Calculated properties

crystal  system  method  remark  reactant-complex free energy at 25 °C, referenced to the free reactants [kJ/mol]  activation free energy from the separated reactants to the first transition state (Si–F bond formation) at 25 °C [kJ/mol]  Gibbs free energy of the first intermediate (adduct) relative to the separated reactants at 25 °C [kJ/mol]  relative free energy of TS2 at 25 °C (Si-O bond formation, separated reactants taken as zero) [kJ/mol]  ΔG(IM2) relative to isolated reactants (adduct, T = 25 °C) [kJ/mol]  ΔG(TS3, 2 H transfers) vs. separated reactants at 25 °C [kJ/mol]
aqueous reaction SiF₃-NHSiH₃ + F⁻ (Si–N cleavage, SiN_x cluster model)  4 further explicit waters, etchant at 1 mol/L, associative path  DLPNO-CCSD(T)/CBS//B3LYP-D4 plus ωB97M-V/SMD solvation  this method missed its lab check  18.1  24.8  -31.6  1.5  2.3  20.9